Simulation summary

| crystal | symmetry | system | functional | remark | computed bandgap [eV] |
|---|---|---|---|---|---|
| Nb8 Ta3 | C2/m | - | DFT (r2SCAN) | - | 0.00 |
| Lu1 Ni1 | Pnma | (010) facet, 4.0 Å thin film | r2SCAN+rVV10 | - | 0.00 |
| As2 Co1 Hf1 Y1 | P6<sub>3</sub>mc | (10-10) facet, 10.4 Å thin film | hybrid DFT (HSE06) | - | 0.00 |
| β-RbCrCl<sub>3</sub> | - | (100) facet, 6.0 Å thin film | DFT (r2SCAN) | not the ground state | 0.95 |